DFT results

Calculations on the reaction C2H2N3* + H2 → triazole + H* at a full inhibitor layer of 1,2,4-triazole (bound by triazole + NH2* → C2H2N3* + NH3; 3.4 per nm²) on non-crystalline Si₃N₄ with 4.3 surface NH₂ and 4.3 surface NH per square nanometer (1.16 nm² cell, gas at 10 Pa) with transition-state theory on ωB97M-V//r2SCAN+rVV10 (remark: r2SCAN+rVV10 missed its lab check on layers' densities and losses; its edge-sharing tetrahedra may be unusually reactive; one patch of a glass that a learned potential made; the slab has a lower form) yield a kB T² d ln k/dT for the reaction from the adsorbed state at 250 °C of 3.24 eV, a log10 of the rate constant from the adsorbed state in s⁻¹ at 250 °C of -18.2 and a lg of the reactive collision probability at the surface at 250 °C of -31.4.